Computed values

RbMgAs (space group P4/nmm), (001) surface
functional: r²SCAN+rVV10
depth of the valence band maximum below the vacuum level in semilocal DFT: 1.77 eV
electron affinity χ from a semilocal functional: -0.15 eV

InMgLiTe₃ (space group #20), (130) slab, against: water
functional: r²SCAN+rVV10
depth of the valence band maximum below the vacuum level in semilocal DFT: 5.88 eV
electron affinity χ from a semilocal functional: 3.68 eV

LaO(NO₃) (lanthanum oxynitrate) (space group #54), (010) slab
functional: r2SCAN
depth of the valence band maximum below the vacuum level in semilocal DFT: 8.40 eV
electron affinity χ from a semilocal functional: 4.94 eV

MoB₆O₁₂ (space group #148), (0001) slab
functional: r²SCAN+rVV10
depth of the valence band maximum below the vacuum level in semilocal DFT: 7.94 eV
electron affinity χ from a semilocal functional: 5.09 eV